Calculated properties

With PET-OMAD-S (machine-learned potential), we obtain for monoclinic In3YSb2Te6 (Cm) an isotropic shear modulus μ (Hill approximation) of 13.46 GPa, a Hill-averaged Young's modulus of 34.84 GPa, a highest Γ-point phonon frequency of the simulation cell of 155.9 cm-1, an energy relative to the composition-weighted average of InYTe2 and InSbTe2 in their R3m forms of 15.27 meV/atom, a Poisson's ratio (Hill) of 0.294 and an isotropic aggregate V_P of 2.727 km s⁻¹. With GW (G0W0 from r2SCAN), we obtain for trigonal ScInAlN3 (P3m1) a calculated minimum vertical band gap of 3.616 eV. With MACE-MPA-0 (machine-learned potential), we obtain for tetragonal K4Na4SOSe2 (I4mm) an E_form of -1.08 eV per atom. With r²SCAN, we obtain for rhombohedral ScAlN2 (R3m) (remark: doubtful) a reciprocal of the direction-averaged inverse hole effective mass of 4.066 m_0. Calculations on rhombohedral HfSeH2 (R-3m) with SCAN+rVV10 yield a cell volume per atom of 12.6 Å^3/atom. With r²SCAN, we obtain for monoclinic Zr2InS4 (P2/m) a cell volume per atom of 25.8 Å^3/atom. Calculations on tetragonal NaKSeO4 (I-4) with SevenNet-l3i5 (machine-learned potential) (remark: without LO-TO splitting) yield a top zone-centre optical mode of 820 cm-1. With SevenNet-0 (machine-learned potential), we obtain for orthorhombic Sc2Se3 (Pnma) (+3% biaxial strain in the (001) plane) a cell volume per atom of 21.9 Å^3/atom.